compound; system; method; result
OH-terminated α-cristobalite SiO2(101) with 4.9 OH nm⁻² as single silanols; "reaction O-Nb(OEt)4* + H2O → O-Nb(OH)(OEt)3* + EtOH (co-reactant's ligand exchange; following O-H* + Nb(OEt)5 → O-Nb(OEt)4* + EtOH; the grafted Nb is bonded to one O and one OH of the surface), calculated in a cell of 1.63 square nanometers"; r²SCAN+rVV10; "highest occupied level of the slab (after the step, with any gaseous product gone, relative to vacuum) -6.94 eV; lowest unoccupied level of the slab (after the step, with any gaseous product gone, relative to vacuum) -2.38 eV; change in the cell's outward dipole (after the step, with any gaseous product gone, from the surface before the step) 0.07 e Å"
clean (100) facet of MgO; etch step SF4(g) → F (on 1 Mg) + SF3 (on 2 Mg and 1 O), with the surface's Mg-O parted (SF4 breaking its S-F bond), computational cell spanning 1.41 nm² in the surface plane; r²SCAN+rVV10; "highest occupied level of the slab (before the step, relative to vacuum) -5.46 eV; lowest unoccupied level of the slab (before the step, relative to vacuum) -1.39 eV; change in the cell's outward dipole (with the products adsorbed, from the surface before the step) -0.75 e Å"